Simulation summary

* monoclinic CuSi₂P₃ [Cc, no. 9]: r2SCAN+rVV10 hole effective mass in the heaviest direction 6.75 m0, energy separation to the next band at the valence band maximum 0.92 eV, smallest splitting between the lowest and next conduction bands near the conduction band minimum 0.65 eV, smallest energy separation to the next band among states near the valence band maximum 0.20 eV, max(⟨me*⟩, ⟨mh*⟩) 0.54 m0, contrast between electron and hole directions 15.5
* 1T-HfS₂: r2SCAN+rVV10 hole effective mass in the heaviest direction 2.61 m0, energy separation to the next band at the valence band maximum 0.38 eV, smallest splitting between the lowest and next conduction bands near the conduction band minimum 2.72 eV, smallest energy separation to the next band among states near the valence band maximum 0.09 eV, mean in-plane effective mass of electrons me* 0.48 m0
* half-Heusler SnAuY: DFT (r2SCAN) hole effective mass in the heaviest direction 0.35 m0, m*_DOS,h 1.22 m0, energy separation to the next band at the valence band maximum 0.00 eV, smallest energy separation to the next band among states near the valence band maximum 0.00 eV, n-type Fermi surface complexity factor Nv*K* 6.7
* monoclinic NbBiO₄ [P2/c, no. 13]: DFT (r2SCAN) hole effective mass in the heaviest direction 2.29 m0, energy separation to the next band at the valence band maximum 0.86 eV, smallest splitting between the lowest and next conduction bands near the conduction band minimum 0.42 eV, smallest energy separation to the next band among states near the valence band maximum 0.66 eV
* tetragonal Sr₂SiP₄ [I4̄2d, no. 122]: r2SCAN+rVV10 hole effective mass in the heaviest direction 2.60 m0, energy separation to the next band at the valence band maximum 0.61 eV, smallest splitting between the lowest and next conduction bands near the conduction band minimum 0.25 eV, smallest energy separation to the next band among states near the valence band maximum 0.46 eV, n-type Fermi surface complexity factor Nv*K* 4.2
* cubic AgSbS₂ [Fd3̄m, no. 227]: r2SCAN+rVV10 hole effective mass in the heaviest direction 0.39 m0, energy separation to the next band at the valence band maximum 0.00 eV, smallest splitting between the lowest and next conduction bands near the conduction band minimum 0.03 eV, smallest energy separation to the next band among states near the valence band maximum 0.00 eV, maximum electron or hole effective mass over all directions 0.39 m0
* orthorhombic NaSi₂N₃ [Cmc2₁, no. 36]: r2SCAN+rVV10 hole effective mass in the heaviest direction 4.02 m0, energy separation to the next band at the valence band maximum 0.60 eV, smallest splitting between the lowest and next conduction bands near the conduction band minimum 0.56 eV, smallest energy separation to the next band among states near the valence band maximum 0.20 eV
* orthorhombic SbSBr [Pnma, no. 62]: DFT (r2SCAN) hole effective mass in the heaviest direction 1.57 m0, m*_DOS,h 1.50 m0, energy separation to the next band at the valence band maximum 0.34 eV, smallest energy separation to the next band among states near the valence band maximum 0.20 eV
* I-WCu₂Se₄: DFT (r2SCAN) hole effective mass in the heaviest direction 4.39 m0, energy separation to the next band at the valence band maximum 0.01 eV, smallest splitting between the lowest and next conduction bands near the conduction band minimum 0.00 eV, smallest energy separation to the next band among states near the valence band maximum 0.00 eV, r2SCAN hole effective mass averaged in the layer plane 0.80 m0
* orthorhombic Sn₂NaN₃ [Cmc2₁, no. 36]: r2SCAN+rVV10 hole effective mass in the heaviest direction 27.51 m0, energy separation to the next band at the valence band maximum 0.13 eV, smallest splitting between the lowest and next conduction bands near the conduction band minimum 2.59 eV, smallest energy separation to the next band among states near the valence band maximum 0.05 eV
* NbOI2 [C2]: r2SCAN+rVV10 hole effective mass in the heaviest direction 30.05 m0, m*_DOS,h 4.99 m0, energy separation to the next band at the valence band maximum 0.22 eV, smallest energy separation to the next band among states near the valence band maximum 0.09 eV
* orthorhombic Sr₂BaSiO [Imma, no. 74]: DFT (r2SCAN) hole effective mass in the heaviest direction 0.84 m0, energy separation to the next band at the valence band maximum 0.20 eV, smallest splitting between the lowest and next conduction bands near the conduction band minimum 0.00 eV, smallest energy separation to the next band among states near the valence band maximum 0.12 eV, max(⟨me*⟩, ⟨mh*⟩) 0.57 m0
* monoclinic InTeI [P2₁/c, no. 14]: r2SCAN+rVV10 hole effective mass in the heaviest direction 2.64 m0, energy separation to the next band at the valence band maximum 0.09 eV, smallest splitting between the lowest and next conduction bands near the conduction band minimum 0.09 eV, smallest energy separation to the next band among states near the valence band maximum 0.00 eV
* monoclinic AuAgCl₂ [C2/m, no. 12]: DFT (r2SCAN) hole effective mass in the heaviest direction 13.17 m0, energy separation to the next band at the valence band maximum 0.67 eV, smallest splitting between the lowest and next conduction bands near the conduction band minimum 3.12 eV, smallest energy separation to the next band among states near the valence band maximum 0.28 eV, m*_max (electrons and holes, all directions, r²SCAN) 13.17 m0, larger m*_DOS of the two carrier types (r2SCAN) 2.89 m0
* α-MnSe: r2SCAN+rVV10 hole effective mass in the heaviest direction 0.36 m0, energy separation to the next band at the valence band maximum 0.00 eV, smallest splitting between the lowest and next conduction bands near the conduction band minimum 0.41 eV, smallest energy separation to the next band among states near the valence band maximum 0.00 eV
* tetragonal Cu₂CaO₂ [I4₁/amd, no. 141]: DFT (r2SCAN) hole effective mass in the heaviest direction 4.47 m0, energy separation to the next band at the valence band maximum 0.00 eV, smallest splitting between the lowest and next conduction bands near the conduction band minimum 0.32 eV, smallest energy separation to the next band among states near the valence band maximum 0.00 eV
* tetragonal AuMn₂RbAs₂ [I4/mmm, no. 139]: r2SCAN+rVV10 hole effective mass in the heaviest direction 1.08 m0, energy separation to the next band at the valence band maximum 0.00 eV, smallest splitting between the lowest and next conduction bands near the conduction band minimum 1.17 eV, smallest energy separation to the next band among states near the valence band maximum 0.00 eV
* monoclinic Sn₂CrLiSe₆ [C2/m, no. 12]: r2SCAN+rVV10 hole effective mass in the heaviest direction 3.61 m0, energy separation to the next band at the valence band maximum 0.21 eV, smallest splitting between the lowest and next conduction bands near the conduction band minimum 0.24 eV, smallest energy separation to the next band among states near the valence band maximum 0.07 eV
* SnNCl [Pmmn]: DFT (r2SCAN) (remark: or more) hole effective mass in the heaviest direction 50 m0
* cubic SrTiO3 [Pm-3m]: DFT (r2SCAN) hole effective mass in the heaviest direction 1.838 m0, energy separation to the next band at the valence band maximum 0.00 eV
* rhombohedral ZnZrB₂O₆ [R3̄, no. 148]: DFT (r2SCAN) hole effective mass in the heaviest direction 2.34 m0, energy separation to the next band at the valence band maximum 0.52 eV, smallest splitting between the lowest and next conduction bands near the conduction band minimum 0.02 eV, smallest energy separation to the next band among states near the valence band maximum 0.39 eV, splitting between the spin-up and spin-down conduction band minima 0.00 eV, absolute VBM offset between spin channels 0.00 eV
* orthorhombic Sn₂Cs₂O₃ [Pmmn, no. 59]: r2SCAN+rVV10 hole effective mass in the heaviest direction 0.40 m0, energy separation to the next band at the valence band maximum 0.75 eV, smallest splitting between the lowest and next conduction bands near the conduction band minimum 0.00 eV, smallest energy separation to the next band among states near the valence band maximum 0.64 eV, splitting between the spin-up and spin-down conduction band minima 0.00 eV, absolute VBM offset between spin channels 0.00 eV
* Rb2Pd3Se4 [Fmmm]: r2SCAN+rVV10 hole effective mass in the heaviest direction 4.33 m0, energy separation to the next band at the valence band maximum 0.39 eV, smallest splitting between the lowest and next conduction bands near the conduction band minimum 0.50 eV, smallest energy separation to the next band among states near the valence band maximum 0.26 eV, max(⟨me*⟩, ⟨mh*⟩) 1.54 m0
* 1T-Sc₂CCl₂: r2SCAN+D4 (remark: or more) hole effective mass in the heaviest direction 50 m0
* tetragonal Cd₄CsSb₂I₃ [P4̄m2, no. 115]: r2SCAN+rVV10 (remark: or more) hole effective mass in the heaviest direction 50 m0
* monoclinic FeKSeS [C2/m, no. 12]: DFT (r2SCAN) hole effective mass in the heaviest direction 4.196 m0, energy separation to the next band at the valence band maximum 0.27 eV
* rhombohedral SrSiN₂ [R3̄m, no. 166]: DFT (r2SCAN) hole effective mass in the heaviest direction 0.83 m0, energy separation to the next band at the valence band maximum 1.06 eV, minimum direct CB1–CB2 splitting near the CBM 3.09 eV, smallest energy separation to the next band among states near the valence band maximum 0.90 eV
* orthorhombic Hg₃Cs₂Se₄ [Ibam, no. 72]: r2SCAN+rVV10 hole effective mass in the heaviest direction 5.73 m0, energy separation to the next band at the valence band maximum 0.06 eV, smallest splitting between the lowest and next conduction bands near the conduction band minimum 0.64 eV, smallest energy separation to the next band among states near the valence band maximum 0.00 eV, splitting between the spin-up and spin-down conduction band minima 0.00 eV, absolute VBM offset between spin channels 0.00 eV
* CuFeS2 [I-42d]: r2SCAN+rVV10 hole effective mass in the heaviest direction 2.43 m0, energy separation to the next band at the valence band maximum 0.07 eV, smallest splitting between the lowest and next conduction bands near the conduction band minimum 0.14 eV, smallest energy separation to the next band among states near the valence band maximum 0.00 eV
* K2PbIn2O6 [C2/m]: DFT (r2SCAN) hole effective mass in the heaviest direction 26.84 m0, energy separation to the next band at the valence band maximum 0.29 eV, smallest splitting between the lowest and next conduction bands near the conduction band minimum 3.37 eV, smallest energy separation to the next band among states near the valence band maximum 0.00 eV, splitting between the spin-up and spin-down conduction band minima 0.00 eV, absolute VBM offset between spin channels 0.00 eV
* monoclinic Bi₂TlKS₄ [P2/m, no. 10]: r2SCAN+rVV10 hole effective mass in the heaviest direction 0.27 m0, energy separation to the next band at the valence band maximum 1.68 eV, smallest splitting between the lowest and next conduction bands near the conduction band minimum 0.50 eV, smallest energy separation to the next band among states near the valence band maximum 1.49 eV, maximum electron or hole effective mass over all directions 0.40 m0
* monoclinic ThTeSeI₂ [C2/m, no. 12]: DFT (r2SCAN) hole effective mass in the heaviest direction 5.11 m0, energy separation to the next band at the valence band maximum 0.27 eV, smallest splitting between the lowest and next conduction bands near the conduction band minimum 0.43 eV, smallest energy separation to the next band among states near the valence band maximum 0.00 eV, r2SCAN hole effective mass averaged in the layer plane 3.63 m0